| formula | space group | case | functional | remark | effective mass of electrons [m0] | experimental value |
|---|---|---|---|---|---|---|
| TiWO5 | No. 107 | - | r²SCAN+rVV10 | doubtful | 0.41 | - |
| Ge11Si | No. 156 | - | r2SCAN meta-GGA | - | 0.04 | - |
| ordered Mo0.5W0.5Te2 | No. 187 | - | GLLB-SC | doubtful | 0.83 | - |
| monoclinic InSe | - | - | PBEsol+D3(BJ) | doubtful | 0.20 | InSe (phase not stated): electron mass 0.143 m_e |
| M'-YTaO4 | P2/c | +2% uniaxial strain along [010] | DFT (PBEsol) | doubtful: the k-points may have missed a band edge, or a crossing of bands | 1.87 | - |
| MgGaAlO4 | No. 74 | -1% biaxial strain in the (001) plane | DFT (PBE) | - | 0.32 | - |
| ordered Rb0.5K0.5CaF3 | No. 225 | - | WC | - | 0.52 | - |
| GaB3N2P2 | P3m1 | - | rev-vdW-DF2 | - | 0.35 | - |
| ordered ZnSe0.5Te0.5 | No. 156 | - | GLLB-SC | - | 0.11 | - |
| ordered Hf0.25Ti0.75O2 | No. 21 | +2.4% uniaxial strain along [010], other dimensions held | GFN1-xTB (tight binding) | doubtful | 1.26 | - |
| ordered Mg0.25Zn0.75O | No. 25 | +1.6% uniaxial strain along [100] | r2SCAN meta-GGA | - | 0.24 | - |
| Al2GaAs3 | No. 119 | - | SCAN | - | 0.12 | - |
| ZrSeS | No. 156 | - | r²SCAN+D3(BJ) | - | 0.66 | - |
| Si2C3 | No. 119 | +2.4% uniaxial strain along [001], other dimensions held | r2SCAN meta-GGA | - | 0.37 | - |
| ZnSnBr6 | - | two-dimensional crystal, +4% biaxial strain in its plane | DFT (PBEsol) | - | 1.01 | - |
| AlB5N6 | No. 155 | - | revPBE+D3(BJ) | - | 0.99 | - |
| ordered Cd0.75Zn0.25Se | No. 8 | +2% biaxial strain in the (010) plane | GLLB-SC | - | 0.10 | - |
| Si clathrate VIII | - | at 1.5 GPa | SCC-DFTB (tight binding) | - | 0.67 | Si (phase not stated) at ambient pressure: electron mass 0.19 m_e (lowest value of the anisotropic mass) |
| CuAu-ordered GaP0.5As0.5 | No. 115 | +0.8% biaxial strain in the (001) plane | DFT (PBE) | - | 0.05 | - |
| Ga3Al3P4As2 | Pmm2 | - | DFT (PBEsol) | - | 0.33 | - |
| ordered W0.75Mo0.25SSe | No. 156 | -3% biaxial strain in the (0001) plane, other dimensions held | PBE+D3(BJ) | - | 0.43 | - |
| Mg2Cd4Se3Te3 | P3m1 | - | GLLB-SC | - | 0.14 | - |
| ScCu2InO4 | No. 164 | +1% uniaxial strain along [1-100] | DFT (PBE) | - | 0.48 | - |
| SnSb2Te4 | - | two-dimensional crystal, +0.75% biaxial strain in its plane | r2SCAN meta-GGA | - | 0.11 | - |
| TiO2(B) | No. 12 | -0.75% biaxial strain in the (100) plane | DFT (PBEsol) | - | 2.03 | unstrained TiO2 (anatase, I41/amd): electron mass 1 m_e (approximate) |
| TaO2H | No. 123 | on the lattice of TaO2F | DFT (PBEsol) | - | 0.50 | - |
| cubic BaTiO3 | Pm-3m | +1% uniaxial strain along [110] | r2SCAN meta-GGA | - | 0.62 | unstrained BaTiO3 (P4mm): electron mass 6.5 m_e |
| ordered Hf0.5Zr0.5O2 | No. 115 | -0.8% biaxial strain in the (001) plane | DFT (PBE) | - | 0.91 | - |
| ordered Mg0.2Zn0.8O | No. 8 | +1% biaxial strain in the (100) plane | AM05 | - | 0.19 | - |
| GaAl2PAs2 | No. 119 | at 2 GPa | r2SCAN meta-GGA | - | 0.34 | - |
| ordered In0.5Al0.5As0.5Sb0.25P0.25 | No. 1 | P1 order with 67% unlike pairs | DFT (PBE) | - | 0.05 | - |
| Sr2ZrPbO6 | No. 225 | - | r2SCAN meta-GGA | - | 0.38 | - |